{"formula": "LiZr3TaN6", "sg": "#5", "xc": "DFT (r2SCAN)", "rigidity modulus [GPa]": 76, "E-modulus [GPa]": 202}
{"formula": "NbV3O4(PO4)4", "sg": "#75", "xc": "r2SCAN+U", "rigidity modulus [GPa]": 47, "E-modulus [GPa]": 107}
{"formula": "NaDy2TaO6", "sg": "#146", "xc": "r2SCAN+rVV10", "rigidity modulus [GPa]": 66, "E-modulus [GPa]": 172}
{"formula": "Ti3RuO8", "sg": "P2/m", "xc": "r2SCAN+U", "rigidity modulus [GPa]": 114, "E-modulus [GPa]": 296}
{"formula": "Ca2AgNi2(AsO4)3", "sg": "#14", "xc": "r2SCAN+U", "rigidity modulus [GPa]": 45, "E-modulus [GPa]": 118}
{"formula": "nickel dioxide", "sg": "#205", "xc": "r2SCAN+U", "rigidity modulus [GPa]": 98, "E-modulus [GPa]": 250}
{"formula": "W15O37N3", "sg": "#12", "xc": "DFT (r2SCAN)", "rigidity modulus [GPa]": 99, "E-modulus [GPa]": 261}
{"formula": "BaCeN2", "sg": "P63/mmc", "xc": "DFT (r2SCAN)", "rigidity modulus [GPa]": 44, "E-modulus [GPa]": 116}
{"formula": "Ba3AuSn33", "sg": "R3m", "xc": "DFT (r2SCAN)", "rigidity modulus [GPa]": 14, "E-modulus [GPa]": 37}
{"formula": "BaGeSi", "sg": "#109", "xc": "DFT (r2SCAN)", "rigidity modulus [GPa]": 21, "E-modulus [GPa]": 56}
{"formula": "LaBN2", "sg": "#4", "xc": "DFT (r2SCAN)", "rigidity modulus [GPa]": 55, "E-modulus [GPa]": 144}
{"formula": "Li2TiS3", "sg": "C2/m", "xc": "DFT (r2SCAN)", "rigidity modulus [GPa]": 37, "E-modulus [GPa]": 90}